C26H24N2NiO2S4 (P-1)
functional: r2SCAN+rVV10
hole mass (at 2° from a): 2.9 m_e
hole mass (at 5° from b): 8.5 m_e

HgInNpI6 (P312)
functional: r2SCAN+U
nearest neighbours (In–I): 2.95 Å
nearest neighbours (Np–I): 3.14 Å
nearest neighbours (Hg–I): 3.94 Å

Sc3Ni4Zn4 (Immm)
functional: r2SCAN
width of hyperbolic range: 0.00 eV
mean interband ε2 from 800 to 2500 nm: 56

LiMnAs2O7 (P1)
functional: r2SCAN+U
distance to the next valence band of its spin: 0.79 eV

BiGaSe3 (Ama2)
functional: r2SCAN+rVV10
mean Bader charge (Bi): 1.16 e
mean Bader charge (Ga): 1.05 e
mean Bader charge (Se): -0.74 e

BaSrB12 (Fm-3m)
functional: r2SCAN
mean Bader basin volume (Ba): 21.5 Å³
mean Bader basin volume (Sr): 17.0 Å³
mean Bader basin volume (B): 9.4 Å³

BaLaInS4 (P21/m)
functional: r2SCAN+rVV10
energy of formation: -1.86 eV per atom

Zr5Ru6Sb (Immm)
functional: r2SCAN
remark: metallic, and in good metals electrons carry most of the heat
bulk over shear modulus: 2.38
longitudinal sound speed: 5.65 km/s
transverse sound speed: 2.93 km/s
mean sound speed: 3.28 km/s
Debye temperature: 379 K
minimum lattice thermal conductivity: 0.96 W/(m K)

CaLaY2As4 (P2/m)
functional: r2SCAN+rVV10
field gradient Vzz (Ca): 0.09 ×10²¹ V/m²
field gradient's asymmetry (Ca): 0.20
quadrupole coupling size (Ca): 0.086 MHz
highest NQR line (Ca): 0.018 MHz
field gradient Vzz (La): 1.19 ×10²¹ V/m²
field gradient's asymmetry (La): 0.77

Fr2TiS3 (Cmcm)
functional: r2SCAN+rVV10
hole mass (along c): 0.35 m_e
hole mass (along b): 9.5 m_e

Ag2ZnAl (P4/mmm)
functional: r2SCAN
absorption of a small sphere in water (400 to 700 nm): 12 μm²/μm³
absorption of a small sphere in water (700 to 1350 nm): 4.9 μm²/μm³

La(HSO4)3 (P63)
functional: r2SCAN
electrons per atom (filled shells, S 3p): 1.3
band centre from the valence band top (filled shells, S 3p): -6.29 eV
electrons per atom (filled shells, O 2p): 4.8
band centre from the valence band top (filled shells, O 2p): -3.04 eV

Ba2SrAu2 (P4/mbm)
functional: r2SCAN
calculated band gap: 0.00 eV

Tl2MgF8 (C2/m)
functional: r2SCAN
r2SCAN gap without the coupling: 2.89 eV

YCoSn2 (P-1)
functional: r2SCAN
net moment: 0.00 μB per atom

BaTe4O9 (C2/c)
functional: r2SCAN
gap slope with pressure: -38.7 meV/GPa
calculated gap slope with log volume: 1.25 eV
calculated least direct gap slope with log volume: 0.91 eV
hydrostatic bulk modulus: 32.2 GPa

Tl2Sn3Se6 (C2/m)
functional: r2SCAN+rVV10
absorption of a small sphere in water (400 to 700 nm): 8.6 μm²/μm³
absorption of a small sphere in water (700 to 1350 nm): 5.2 μm²/μm³

Ca2Au4Ga3Sb (P-4m2)
functional: r2SCAN
electrons per atom (filled shells, Sb 5s): 1.7
band centre from the Fermi level (filled shells, Sb 5s): -9.65 eV
electrons per atom (filled shells, Sb 5p): 3.6
band centre from the Fermi level (filled shells, Sb 5p): -3.79 eV

Ti3Mn3Ge2Si (P-62m)
functional: r2SCAN
reflectance (450 nm): 48 %
reflectance (550 nm): 47 %
reflectance (633 nm): 56 %
reflectance (650 nm): 56 %

MnCo2 (Cmmm)
functional: r2SCAN
nearest neighbours (Co–Co): 2.41 Å
nearest neighbours (Mn–Co): 2.48 Å

Fe4Ir2InSi (P-4m2)
functional: r2SCAN
mean Bader charge (Fe): 0.39 e
mean Bader charge (Ir): -1.39 e
mean Bader charge (In): 0.49 e
mean Bader charge (Si): 0.74 e

CaMgAgGa (F-43m)
functional: r2SCAN
volume: 21.2 Å³ per atom

TiPt2Cu (Pmmn)
functional: r2SCAN
mean Bader charge (Ti): 1.64 e
mean Bader charge (Pt): -0.89 e
mean Bader charge (Cu): 0.14 e

Cr2Rh3 (I4/mmm)
functional: r2SCAN
calculated band gap: 0.00 eV

HfNiB4 (Pbam)
functional: r2SCAN
calculated band gap: 0.00 eV

BaRhPtIn2 (P4/nmm)
functional: r2SCAN
plasma frequency: 3.75 eV
rms Fermi velocity: 5.34 ×10⁵ m/s
resistivity times mean free path: 19.6 ×10⁻¹⁶ Ω m²
lowest plasma frequency: 2.78 eV
highest plasma frequency: 4.15 eV
resistivity times mean free path along best axis: 15.9 ×10⁻¹⁶ Ω m²

SrTi3Bi4 (Fmmm)
functional: r2SCAN+rVV10
states at the Fermi level per eV per atom of its element (Sr 4d): 0.10
states at the Fermi level per eV per atom of its element (Ti 3d): 0.66
states at the Fermi level per eV per atom of its element (Bi 6s): 0.005
states at the Fermi level per eV per atom of its element (Bi 6p): 0.12

WCrIr2 (I4/mmm)
functional: r2SCAN
plasma frequency: 5.20 eV
rms Fermi velocity: 4.94 ×10⁵ m/s
resistivity times mean free path: 9.82 ×10⁻¹⁶ Ω m²
lowest plasma frequency: 4.55 eV
highest plasma frequency: 5.50 eV
resistivity times mean free path along best axis: 8.77 ×10⁻¹⁶ Ω m²

Y8CoIr2 (C2/m)
functional: r2SCAN
volume: 28.3 Å³ per atom

Y5RuCu4 (P4/mmm)
functional: r2SCAN
remark: metallic, and in good metals electrons carry most of the heat
electronic thermal conductivity by Wiedemann Franz at 300 K: 28 W/(m K)
bulk over shear modulus: 2.09
longitudinal sound speed: 4.54 km/s
transverse sound speed: 2.45 km/s
mean sound speed: 2.74 km/s
Debye temperature: 297 K
minimum lattice thermal conductivity: 0.70 W/(m K)

BaSrNbO4 (I4mm)
functional: r2SCAN
remark: metallic, and in good metals electrons carry most of the heat
bulk over shear modulus: 2.15
longitudinal sound speed: 6.00 km/s
transverse sound speed: 3.22 km/s
mean sound speed: 3.59 km/s
Debye temperature: 430 K
minimum lattice thermal conductivity: 1.1 W/(m K)

Cs3RbW2S8 (P-3m1)
functional: r2SCAN+rVV10
mean Bader basin volume (Cs): 40.8 Å³
mean Bader basin volume (Rb): 26.0 Å³
mean Bader basin volume (W): 15.3 Å³
mean Bader basin volume (S): 37.6 Å³